Computed values

When a neutral Au interstitial in Au8Ag3Ga2 in Cmmm (26-atom cell, from the pure elements) is calculated with r²SCAN+SOC (remark: doubtful: it includes the strain energy of another functional's geometry), the defect formation energy is -0.36 eV.

When a neutral Ag vacancy (next to 9 Ag and 3 Al) in Ag3Al in C2/c (32-atom cell, Ag-rich) is calculated with r²SCAN+D4, the defect formation energy is 0.76 eV.

We ran PET-OMAD-S (machine-learned potential) on neutral V$_{Hf}$ in HfTiMoCu in P4mm (32-atom supercell, referenced to the pure elements) and found that its defect formation energy is 3.31 eV.

When neutral V$_{N}$ (site 3 of 3) in ScInGaN$_3$ in C2 (36-atom supercell, referenced to the pure elements) is calculated with GGA-PBEsol, the defect formation energy is 2.63 eV.

When neutral V$_{P}$ in bismuth phosphide (BiP) in P2/m (Bi-rich case, periodic cell with 32 atoms) is calculated with GGA-PBEsol, the defect formation energy is 1.17 eV.

When a neutral V vacancy in VCuZn6 in P4/mmm (32-atom cell, from the pure elements) is calculated with optB88-vdW (remark: doubtful: it includes the strain energy of another functional's geometry), the defect formation energy is 0.44 eV.

When neutral V$_{Cl}$ (next to 3 Cd) in a sheet of MgCd$_2$Cl$_6$ (27-atom supercell, referenced to the pure elements) is calculated with r²SCAN+D4 (remark: doubtful: it includes the strain energy of another functional's geometry), the defect formation energy is 3.76 eV.

When a neutral Zn vacancy in V2ZnN in R-3m (28-atom cell, from the pure elements) is calculated with r²SCAN+D3(BJ), the defect formation energy is 2.23 eV.

We ran r²SCAN on a neutral vanadium-on-hafnium antisite defect (site 1 of 2) in Hf$_4$VC$_5$ in I4/mmm (50-atom supercell, referenced to the pure elements) and found that its defect formation energy is 1.24 eV.

We ran HSE on a neutral Te vacancy (next to 3 Ga and 3 Ge) in InGeGaTe3 in P3m1 (24-atom cell, from the pure elements) (remark: doubtful: it includes the strain energy of another functional's geometry) and found that its defect formation energy is 1.59 eV.

When neutral P$_{Ca}$ in CaRh$_4$P$_3$ in P4/mmm (32-atom supercell, referenced to the pure elements) is calculated with SCAN (remark: doubtful: it includes the strain energy of another functional's geometry), the defect formation energy is 4.09 eV.

When neutral V$_{Sr}$ (15-fold site) in Sr$_4$Ca$_3$Au$_2$ in C2/m (27-atom supercell, referenced to the pure elements) is calculated with HSE (remark: doubtful: it includes the strain energy of another functional's geometry), the defect formation energy is 1.10 eV.

When neutral V$_{N}$ (site 1 of 2) in Hf$_8$C$_2$N$_3$ in C2/m (26-atom supercell, referenced to the pure elements) is calculated with HSE (remark: doubtful: it includes the strain energy of another functional's geometry), the defect formation energy is 3.28 eV.

When neutral H$_{i}$ in SnSSe in R3m (24-atom supercell, referenced to the pure elements) is calculated with r²SCAN+D3(BJ)-ATM (remark: doubtful: it includes the strain energy of another functional's geometry), the defect formation energy is 0.48 eV.

We ran SevenNet-l3i5 (machine-learned potential) on neutral V$_{Pt}$ (site 2 of 2) in Ca$_4$Pt$_3$ in R-3m (Pt-rich case, periodic cell with 28 atoms) and found that its defect formation energy is 1.61 eV.

When neutral Y$_{La}$ in LaYAsSb in R3m (28-atom supercell, referenced to the pure elements) is calculated with PET-OMat-S (machine-learned potential), the defect formation energy is 0.19 eV.

We ran vdW-DF3-opt2 on neutral Au$_{Sb}$ in Au$_2$Ga$_2$Sb in P6$_3$/mmc (30-atom supercell, referenced to the pure elements) (remark: doubtful: it includes the strain energy of another functional's geometry) and found that its defect formation energy is 0.06 eV.

When neutral Ba$_{i}$ in BaHAt in P4/nmm (24-atom supercell, referenced to the pure elements) is calculated with MS1, the defect formation energy is 4.13 eV.

We ran HSE on a neutral Ge vacancy (5-fold site) in Ca2Pt4CuGe3 in P-4m2 (30-atom cell, from the pure elements) (remark: doubtful: it includes the strain energy of another functional's geometry) and found that its defect formation energy is 1.86 eV.

We ran PET-OMAD-S (machine-learned potential) on neutral V$_{Sc}$ in Sc$_2$HfGa$_5$ in I4mm (64-atom supercell, referenced to the pure elements) and found that its defect formation energy is 2.38 eV.

When neutral Al$_{i}$ in CaAl$_2$Si$_2$ in P6$_3$/mmc (30-atom supercell, referenced to the pure elements) is calculated with r²SCAN+rVV10, the defect formation energy is 1.33 eV.

When neutral Ag$_{Pd}$ in ZrPdAg in P6$_3$/mmc (36-atom supercell, referenced to the pure elements) is calculated with HSE (remark: doubtful: it includes the strain energy of another functional's geometry), the defect formation energy is 1.67 eV.

When neutral V$_{Li}$ (site 1 of 2) in Li$_2$YScSe$_4$ in P2/m (32-atom supercell, referenced to the pure elements) is calculated with LDA (remark: doubtful: it includes the strain energy of another functional's geometry), the defect formation energy is 2.92 eV.

When neutral Cu$_{Pt}$ (5-fold site) in Y$_2$Pt$_3$CuGa$_4$ in P-4m2 (30-atom supercell, referenced to the pure elements) is calculated with GGA-PBEsol (remark: doubtful: it relaxed to a cell whose proportions differ from the given one's by over 8%), the defect formation energy is 1.29 eV.